DFT results

DFT (r2SCAN) predicts that the (10-10) surface of YMoN2 [P63/mmc] has a surface energy γ of 0.87 J/m^2. r2SCANh gives Zn<sub>3</sub>Te<sub>2</sub>Se [Cc] a calculated minimum direct energy gap of 2.26 eV, a theoretical density of 5.54 g/cm^3 and an energy relative to competing phases of 14 meV per atom. RPA, on RPBE's structures predicts that the (001) facet of Ir<sub>4</sub>ZnGa<sub>3</sub> [P4/mmm] has a ΔE<sub>ads</sub> of CO at the RPA level of -0.88 eV. DFT (r2SCAN) predicts that interstitial N in GaAl3O6 [R-3] has a N binding energy (one added atom) of -6.50 eV, a volume occupied by a single inserted N atom of 10.8 Å³ and a change in total magnetic moment of the cell on adding one N atom of 1 μ_B.